First-principles data

BaRh6Si4 (P-6m2), Sn substituting for Si (9-fold site), 25% Sn by TM -> near-Fermi-level density of states (DOS, window half-width ≈ 0.4 eV) 0.390 states/eV per atom
YTa15Se8 (I4mm, #107) by DFT (LDA) -> near-Fermi-level density of states (DOS, window half-width ≈ 0.4 eV) 0.581 states/eV per atom
Sc6GeSe2S3 (C2/m, #12) by OFR2 -> near-Fermi-level density of states (DOS, window half-width ≈ 0.4 eV) 0.464 states/eV per atom
MgZrCo4 (F-43m, #216), In dopant on a Mg site (In_Mg), site fraction 1/4 by DFT-PBEsol -> near-Fermi-level density of states (DOS, window half-width ≈ 0.4 eV) 1.232 states/eV per atom, spin polarization near the Fermi level -42.34 %, highest spin moment of any atom 0.861 Bohr magnetons
NiAs-type TiSe, Mo dopant on a Ti site (Mo_Ti), site fraction 1/18 by DFT-r2SCAN -> near-Fermi-level density of states (DOS, window half-width ≈ 0.4 eV) 0.692 states/eV per atom
SrPd3CuB (P6/mmm, #191) by DFT-r2SCAN -> near-Fermi-level density of states (DOS, window half-width ≈ 0.4 eV) 0.282 states/eV per atom
HfZr2Ti5N8 (R3m, #160), O dopant on a N site (O_N) (site 6 of 8), doped with 4.17% oxygen by DFT-r2SCAN -> near-Fermi-level density of states (DOS, window half-width ≈ 0.4 eV) 0.388 states/eV per atom
half-Heusler NiMnSb (F-43m), neutral Sb-on-Ni antisite, 24-atom cell by DFT-r2SCAN -> near-Fermi-level density of states (DOS, window half-width ≈ 0.4 eV) 0.259 states/eV per atom, spin polarization near the Fermi level 37.32 %, highest spin moment of any atom 4.013 Bohr magnetons
LaPd3In2 (P63/mmc, #194) by DFT-HSE06 -> near-Fermi-level density of states (DOS, window half-width ≈ 0.4 eV) 0.425 states/eV per atom, Hill shear modulus 32.59 GPa, polycrystalline Young's modulus (Hill) 87.93 GPa, C11 156.8 GPa, C12 86.08 GPa, C13 70.49 GPa
Zr2Si (I4/mcm, #140), Rh dopant on a Zr site (Rh_Zr), site fraction 1/16 by DFT-r2SCAN -> near-Fermi-level density of states (DOS, window half-width ≈ 0.4 eV) 0.575 states/eV per atom
SrPt3Si2 (P63/mmc) by OFR2 -> near-Fermi-level density of states (DOS, window half-width ≈ 0.4 eV) 0.369 states/eV per atom
PtPd2Te4Se2 (Cm, #8) by LAK (remark: doubtful: the average over energy may be far from the value at the Fermi level itself, and can even change the other way) -> near-Fermi-level density of states (DOS, window half-width ≈ 0.4 eV) 0.357 states/eV per atom
Ti3Pd5 (P4/mmm, #123) by AM05 -> near-Fermi-level density of states (DOS, window half-width ≈ 0.4 eV) 0.788 states/eV per atom
Sr2ZnGa3Al4 (P-4m2, #115), Cd dopant on a Ga site (Cd_Ga) (4-fold site), site fraction 1/12 by optB86b-vdW -> near-Fermi-level density of states (DOS, window half-width ≈ 0.4 eV) 0.269 states/eV per atom
Sn2SiGe2 (P1, #1), neutral vacancy on the Si sublattice (V_Si) (next to 3 Ge and 1 Sn), cell size N_atoms = 30 by HSEsol -> near-Fermi-level density of states (DOS, window half-width ≈ 0.4 eV) 0.141 states/eV per atom
ZrTa2Ir2Ga2 (R-3m), neutral Ir-on-Ta antisite, 28-atom cell by vdW-DF-C09 -> near-Fermi-level density of states (DOS, window half-width ≈ 0.4 eV) 0.473 states/eV per atom
La6As2P3S (C2/m, #12), neutral As on the P site (As_P) (site 2 of 2), cell size N_atoms = 36 by DFT-PBEsol -> near-Fermi-level density of states (DOS, window half-width ≈ 0.4 eV) 0.229 states/eV per atom
Ag2Al (P-62m, #189), neutral vacancy on the Al sublattice (V_Al) (site 2 of 2), cell size N_atoms = 27 by r2SCAN+SOC (remark: doubtful) -> near-Fermi-level density of states (DOS, window half-width ≈ 0.4 eV) 0.208 states/eV per atom
VB2 (P-3m1), Te substituting for B, 1 in 36 by HISS+SOC -> near-Fermi-level density of states (DOS, window half-width ≈ 0.4 eV) 0.284 states/eV per atom
NiAl3 (Pnma), Fe substituting for Al (3-fold site), 8.33% Fe by DFT-HSE06 -> near-Fermi-level density of states (DOS, window half-width ≈ 0.4 eV) 0.175 states/eV per atom
Zr5RuSb3 (P63/mcm, #193), Pb dopant on a Sb site (Pb_Sb), site fraction 1/12 by r2SCAN+SOC -> near-Fermi-level density of states (DOS, window half-width ≈ 0.4 eV) 0.657 states/eV per atom
Zr3Ta3Al2C4 (P3m1, #156), Sn dopant on an Al site (Sn_Al) (next to 6 Al, 3 Ta and 3 Zr), site fraction 1/6 by DFT-HSE06 -> near-Fermi-level density of states (DOS, window half-width ≈ 0.4 eV) 0.259 states/eV per atom
Cu3BiS4 (I-42m) by DFT-r2SCAN -> near-Fermi-level density of states (DOS, window half-width ≈ 0.4 eV) 0.590 states/eV per atom
Cu6Zn6In (C2/m, #12), neutral In on the Cu site (In_Cu) (site 2 of 2), cell size N_atoms = 26 by MS-B86bl -> near-Fermi-level density of states (DOS, window half-width ≈ 0.4 eV) 0.213 states/eV per atom